DFT results

MgAl$_{3}$As$_{3}$Te [P3m1], (01-12) surface
functional: r2SCAN+rVV10
γ$_{surf}$: 0.76 J m⁻²

Ir$_{3}$Si [P4/mbm], (2 0 1) surface
functional: r²SCAN
remark: on (201), next to Ir
r2SCAN activation energy for H$_{2}$O dissociation from the gas phase: 0.18 eV
ΔE‡_diss(H$_{2}$O*, r²SCAN): 0.83 eV
TS energy for H$_{2}$O bond scission calculated with the r2SCAN meta-GGA: 0.18 eV
r2SCAN energy of H$_{2}$O fragments coadsorbed on neighboring sites: -0.52 eV

Ba$_{3}$Mo$_{2}$O$_{7}$ [I4/mmm]
functional: r²SCAN
theoretical min. direct gap: 0.33 eV
theoretical band gap with SOC: 0.22 eV

Ir$_{4}$Si$_{3}$Te [P2$_{1}$/c]
functional: r²SCAN
magnetic moment per atom: 0.00 μ_B/atom

Sr$_{4}$Ru$_{2}$TaWO$_{12}$ [P-1]
functional: r²SCAN
magnetic moment per atom: 0.05 μ_B/atom

LiCuGaAlS$_{4}$ [P222$_{1}$]
functional: r2SCAN+rVV10
magnetic moment per atom: 0.00 μ_B/atom

BaFe7Sc15InS32 [Cm]
functional: r²SCAN
largest local moment: 3.36 μB
saturation magnetisation μ_0M_s: 0.04 T
magnetic energy difference ΔE = E$_{other}$ − E$_{FM}$ (lowest-energy other order): -12 meV per magnetic atom

Co$_{2}$P$_{2}$O$_{7}$ [P2$_{1}$/c]
functional: r2SCAN+U
modulus of elasticity in shear: 56 GPa
Young's modulus (Y): 144 GPa

Ta5W17GeSb [P4mm]
functional: r²SCAN
remark: the magnetic order is undecided
largest local moment: 0.09 μB
saturation magnetisation μ_0M_s: 0.01 T
magnitude of the spin polarisation P at the Fermi energy: 4 %
magnetic energy difference ΔE = E$_{other}$ − E$_{FM}$ (lowest-energy other order): 1 meV per magnetic atom

NbRh2Zn [Fm-3m]
functional: r²SCAN
volume: 14.6 Å3/atom

NaHf$_{2}$N$_{3}$ [P6$_{3}$/mmc]
functional: r²SCAN
ρ$_{calc}$: 8.97 g/cm^3
decomposition energy (negative if stable): 93 meV per atom
cohesive energy: 6.27 eV/atom

K2Hf3Pd9As3P4 [P-6]
functional: r2SCAN+rVV10
ρ$_{calc}$: 9.01 g/cm^3
density of states at the Fermi energy: 0.397 per eV per atom

cristobalite-type PON [I2$_{1}$2$_{1}$2$_{1}$]
functional: r²SCAN
E$_{ST}$(h⁺): 0.47 eV
STH level depth: 1.41 eV

Ba$_{2}$Ag$_{2}$NiO$_{2}$Se$_{2}$ [I4/mmm], (1 0 5) surface
functional: the study of adsorption in HSE06+D4 (starting from r2SCAN's structures)
E$_{ads}$ of CO (HSE06+D4): -1.46 eV

HfTa$_{2}$B$_{2}$C$_{2}$ [P-6m2]
functional: r²SCAN
modulus of elasticity in shear: 229 GPa
Young's modulus (Y): 548 GPa

Cs5As3O10 [P41212], neutral O vacancy
functional: r2SCAN+rVV10
vacancy-induced change in total magnetic moment: 0.00 μB